Nb<sub>6</sub>FeNi [Pm-3] was studied in r²SCAN, where its ΔH<sub>f</sub> equals -0.01 eV per atom.

Within r²SCAN, LiCuNpO<sub>4</sub> [Imma] is found to have a ΔH<sub>f</sub> of -2.30 eV per atom.

Ti3P-type Nb3Si [P42/n] was studied in r²SCAN, where its ΔH<sub>f</sub> equals -0.48 eV per atom.

Within r²SCAN, YFe<sub>3</sub>Ge<sub>2</sub> [P6<sub>3</sub>/mmc] is found to have a ΔH<sub>f</sub> of -0.38 eV per atom.

Within r²SCAN, VNi12Zn3 [P4/mmm] is found to have a ΔH<sub>f</sub> of -0.15 eV per atom.

Mg4Pd3Sn8 [P-4m2] was studied in r²SCAN, where its ΔH<sub>f</sub> equals -0.24 eV per atom.

Within r²SCAN, Al<sub>8</sub>BC<sub>5</sub> [R-3m] is found to have a ΔH<sub>f</sub> of -0.15 eV per atom.

Within r²SCAN, Ti<sub>3</sub>MoMn<sub>2</sub> [P4/mmm] is found to have a ΔH<sub>f</sub> of -0.10 eV per atom.

La<sub>2</sub>AuZn<sub>5</sub> [Cmcm] was studied in r²SCAN, where its ΔH<sub>f</sub> equals -0.49 eV per atom.

Within r2SCAN+rVV10, Dy<sub>2</sub>GeI<sub>2</sub> [P-3m1] is found to have a ΔH<sub>f</sub> of -1.44 eV per atom.

Within r²SCAN, Hf<sub>2</sub>Rh<sub>5</sub>Au [Pbam] is found to have a ΔH<sub>f</sub> of -0.77 eV per atom.

La5In2Ga [Pbam] was studied in r²SCAN, where its ΔH<sub>f</sub> equals -0.54 eV per atom.

Within r2SCAN+rVV10, AgAs<sub>2</sub>Br [P3m1] is found to have a ΔH<sub>f</sub> of -0.17 eV per atom.

Ba2AgZn2Al [Ibam] was studied in r²SCAN, where its ΔH<sub>f</sub> equals -0.22 eV per atom.

Sr<sub>3</sub>O<sub>2</sub>(PO<sub>4</sub>) [Cmc2<sub>1</sub>] was studied in r²SCAN, where its ΔH<sub>f</sub> equals -2.87 eV per atom.

Within r²SCAN, NaDyP2S6 [P-1] is found to have a ΔH<sub>f</sub> of -1.09 eV per atom.

Within r²SCAN, V<sub>2</sub>CoNi<sub>6</sub> [Fmmm] is found to have a ΔH<sub>f</sub> of -0.10 eV per atom.

PtRhSbO<sub>6</sub> [P-31c] was studied in r²SCAN, where its ΔH<sub>f</sub> equals -0.99 eV per atom.

Zn<sub>2</sub>Ta<sub>2</sub>VO<sub>8</sub> [C2/c] was studied in r2SCAN+U, where its ΔH<sub>f</sub> equals -2.61 eV per atom.

Within r2SCAN+rVV10, Tl<sub>2</sub>ReI<sub>2</sub>Br<sub>4</sub> [C2/m] is found to have a ΔH<sub>f</sub> of -0.61 eV per atom.

Within r²SCAN, Ta<sub>4</sub>ZnSiC<sub>2</sub> [P-6m2] is found to have a ΔH<sub>f</sub> of -0.49 eV per atom.

Na<sub>3</sub>Sc<sub>3</sub>PaSe<sub>8</sub> [R-3m] was studied in r2SCAN+rVV10, where its ΔH<sub>f</sub> equals -1.78 eV per atom.

C<sub>20</sub>H<sub>44</sub>Li<sub>2</sub>N<sub>4</sub> [P-1] was studied in r2SCAN+rVV10, where its ΔH<sub>f</sub> equals -0.17 eV per atom.

La2RuCuC [P4/mmm] was studied in r²SCAN, where its ΔH<sub>f</sub> equals -0.22 eV per atom.